First-principles data

Compound & Space group & Theory & Result \\
\hline
orthorhombic ZrNiPt & Cmcm, no. 63 & r2SCAN meta-GGA & Zr 4d orbital occupancy per atom 3.0; Zr 4d-band center vs. E$_F$ (occupied states) -2.88 eV; Ni 3d orbital occupancy per atom 8.8; Ni 3d-band center vs. E$_F$ (occupied states) -2.16 eV; Pt 5d orbital occupancy per atom 8.9; Pt 5d-band center vs. E$_F$ (occupied states) -4.12 eV \\
monoclinic CuCoMnTe$_3$ & P2$_1$/m, no. 11 & r2SCAN+rVV10 & Te 5s orbital occupancy per atom 1.9; Te 5s-band center vs. E$_F$ (occupied states) -11.41 eV; Te 5p orbital occupancy per atom 4.5; Te 5p-band center vs. E$_F$ (occupied states) -3.03 eV \\